First-principles data

formula  symmetry  case  theory  remark  result
θ-Al2O3  C2/m  Mg on Al's site, charge +1, spin 1, on the Al site with 6 O at a mean 1.93 Å, about Cs symmetry, nucleus: Al with 4 O at 1.73 to 1.83 Å, 1.83 Å from the atom with the most spin, mean of 2 alike  hybrid DFT (HSE06)  -  ²⁷Al nuclear quadrupole coupling constant (NQCC) 10.3 MHz; EFG asymmetry parameter η 0.38; integrated spin magnetization in the atom's Voronoi volume -0.003 electrons; PAW-sphere s spin population of the atom -0.003 electrons; spin-up minus spin-down p occupation in the atom's PAW sphere -0.005 electrons; d contribution to the site's PAW-sphere spin magnetisation 0.001 electrons
AlN  -  Ge–vacancy complex (Ge_Al–V_Al), charge +1, spin 3/2, about Cs symmetry, nucleus: Al with 4 N at 1.87 to 1.88 Å, 1.88 Å from the atom with the most spin, mean of 2 alike  DD-PBE0 on HSE06 geometries  the sign means little, as η is near 1  ²⁷Al nuclear quadrupole coupling constant (NQCC) -2.76 MHz